Computed values

Crystal & Space group & Case & Functional & Remark & Result \\
\hline
Rh(111) (clean surface) & - & ordered monolayer of the carboxylic acid C9H18O2 (R-COOH → RCOO* + ½ H2, R = octyl), 5.36 molecules/nm², 1 per cell & BEEF-vdW on rev-vdW-DF2 geometries & not checked against measurements & reaction energy per molecule (from the uncoated surface and the gas, negative if favourable) -1.07 eV; work function of the uncoated surface 5.36 eV \\
glassy LaAlO$_3$ & - & reaction La-O + CH3OH → La-OCH3 + H-O of one molecule with one La-O bond, at a typical 2.68 Å La–O bond (attacked La with CN = 6 to O, leaving O bound to 1 Al + 3 La, angles 92°, 100° and 141° to the bond), at the saddle point & r²SCAN+rVV10 & a learned potential made the glass; other bonds change too; the attacked bond doesn't fully break & Bader charge of the attacked La 2.15 e; Bader charge of the leaving O -1.50 e; Bader charge of the molecule's O -1.26 e; Bader charge of the transferred H 0.62 e \\
α-Al2O3 & R-3c & Mn on Al's site, charge 0, spin 2, about C1 symmetry, nucleus: Mn with 6 O at 1.88 to 2.08 Å, part of the defect and with the most spin & HSE06 hybrid DFT & transition-metal guests' couplings missed their lab check; the orbital term is left out, and may be large & principal ⁵⁵Mn hyperfine value (smallest in size) -104 MHz; principal ⁵⁵Mn hyperfine value (middle in size) -115 MHz; principal ⁵⁵Mn hyperfine value (largest in size) -213 MHz; core-polarization part of the isotropic ⁵⁵Mn hyperfine coupling -240 MHz \\
C on an inner site of N in free-standing monolayer WSi2N4 & - & - & dielectric-dependent range-separated hybrid r²SCAN & a shallow level, mostly set by the cell's size; depends on the cell's size; such values missed their lab check & transition level above valence band (0/-1) 0.87 eV; transition level below conduction band (0/-1) 2.39 eV; transition level relative to the vacuum level (0/-1) -4.93 eV \\
α-quartz O$_2$Si & - & (C$_{O}$ + K$_{i}$) complex, total magnetization (μB): 1 for q = 0, 0 for q = -1 & HSE06 hybrid DFT & such barriers missed their lab check, and real ones can be far lower & classical capture barrier from the configuration-coordinate curves (electron capture at charge 0) 1.25 eV; Marcus capture barrier (electron capture at charge 0) 1.27 eV; Marcus capture barrier (hole capture at charge -1) 1.91 eV \\
SiCl on Co/Si-terminated CoSi(100) with 13.7 preadsorbed Si atoms per nm² & - & lateral cell area: 1.17 nm² & rev-vdW-DF2 & the surface itself rearranges & net Bader charge on the adsorbate -0.09 e; work function change on adsorption 0.16 eV; highest harmonic wavenumber of the adsorbate 516 cm-1 \\
non-crystalline In–Ga–Zn oxide with [In]:[Ga]:[Zn] = 10:1:1 & - & In atom (bonded to 5 O; to 6 O without the defect; 2.69 Å from the defect) at an O vacancy (charge 0; the missing O was bonded to 4 In; nearest metals In at 1.8 Å, In at 2.0 Å, In at 2.4 Å, In at 2.7 Å and In at 3.9 Å) & LAK on r²SCAN geometries & such values missed their lab check, which had only other elements; a learned potential made the glass & quadrupole coupling C_Q of ¹¹⁵In 218 MHz \\
the first transition state in the aqueous cleavage of the In-N bond of InF2(H2O)-NHIn(OH)2(H2O) (a cluster model of InN) by HF with H3O⁺ & - & 3 further explicit waters, etchant at 1 mol/L, its parts already together, a path on which the metal first binds the new group; at this point: In-F forms & B3LYP-D4/C-PCM & - & In-N distance (bond to the leaving group) 2.150 Å; magnitude of the imaginary frequency 111 cm-1; In-F distance (forming bond) 2.854 Å; angle between the forming bond and the bond to the leaving group 91 degrees \\
*SiH$_2$N(CH$_3$)$_2$ decomposition to *N(CH$_3$)$_2$ + *SiH$_2$ over the Ni/Si-terminated (010) facet of NiSi (lattice constants b < a < c) & - & - & r²SCAN+rVV10//rev-vdW-DF2 & the same calculation in rev-vdW-DF2 missed its lab check & activation barrier from the adsorbed reactant 0.16 eV \\
aqueous [Ce(C4H4O6)(OH)(H2O)6] & - & square antiprismatic, doublet, ligand bound by 1 carboxyl O, protonated at alcohol O ×2; ligand, in any protonation state: L-tartrate & ωB97M-V/SMD//B3LYP-D4 with 12 explicit outer waters & - & total intrinsic atomic orbital charge on the outer waters -0.03 e \\
non-crystalline In–Ga–Zn oxide with [In]:[Ga]:[Zn] = 2:1:2 & - & Zn atom (bonded to 5 O; 3.39 Å from the defect) at an O vacancy holding one H (charge -1; as H on metal; the missing O was bonded to 1 In, 1 Ga and 1 Zn; nearest metals Ga at 1.5 Å, Zn at 1.9 Å, In at 2.0 Å, Zn at 3.4 Å and Zn at 3.7 Å) & r2SCAN meta-GGA & not checked against measurements; a learned potential made the glass; it may ionize in a larger cell; metals trap two of the electrons, and in HSE06 such forms are almost never as stable as charge +1; without the cell's charged background, about 0.2 eV higher per unit of positive charge; with the core hole its sign may differ & initial-state Zn 1s binding-energy shift (relative to its element's mean in the defect-free film) 0.03 eV; initial-state Zn 1s binding-energy shift (relative to the same atom without the defect) 0.06 eV \\
SiGe:Se (F-43m, N_Se = 3.7×10²⁰ cm⁻³, 1.56% of Si sites) & - & non-SOC calculation, atomically ordered alloy, regular array of charge-neutral dopants, local symmetry -43m, undoped lattice constants from r2SCAN & LAK on r²SCAN geometries & not checked against measurements; its carriers are neither clearly free nor bound & shift of the valence band edge on doping (aligned at the host's cores) -0.043 eV; spectral weight kept by the valence band edge 98 %; share of the valence band edge on Se 0.8 % \\